Na2LiInBr2Cl4 (P1); r2SCAN meta-GGA; conduction-band effective mass: 0.82 m_e
Al4 Ga1 N2 P3 (I4̄m2); HLE17; conduction-band effective mass: 0.18 m_e
O8 P2 Sn1 Sr1 (C2/m); DFT (PBEsol); conduction-band effective mass: 0.64 m_e
Cd1 Hf1 N2 (I4₁/amd); HSE06 hybrid DFT; conduction-band effective mass: 0.23 m_e